Calculated properties

1. YGa₂ [#191]: DFT (PBEsol) density of states at the Fermi level 0.411 states/eV per atom, mean Fermi velocity 6.559 10⁵ m/s
2. NiSi (nickel monosilicide) [#59]: DFT (PBE) density of states at the Fermi level 0.275 states/eV per atom, mean Fermi velocity 5.805 10⁵ m/s
3. ReSeTe [R3m]: PBE+D3(BJ) density of states at the Fermi level 0.815 states/eV per atom, mean Fermi velocity 3.389 10⁵ m/s
4. SiGe [#194]: DFT (PBEsol) (remark: doubtful) density of states at the Fermi level 0.353 states/eV per atom
5. Ti₂O₃ (dititanium trioxide) [#167], under 15 GPa pressure: PBE+rVV10L+U density of states at the Fermi level 0.113 states/eV per atom
6. RbYCr₂O₆ [#123]: DFT (PBE) density of states at the Fermi level 0.321 states/eV per atom, spin polarisation near the Fermi level 100 %, largest spin moment on one atom 1.604 μB
7. ZrTaNbVC4 [R3m], +3% biaxial strain in the (0001) plane, other dimensions held: DFT (PBEsol) density of states at the Fermi level 0.478 states/eV per atom, energy relative to the unstrained cell 40.67 meV/atom, mean in-plane stress, positive in tension 18.70 GPa
8. Ba₂CuS₃ [#174]: PBE+D3(BJ) density of states at the Fermi level 1.627 states/eV per atom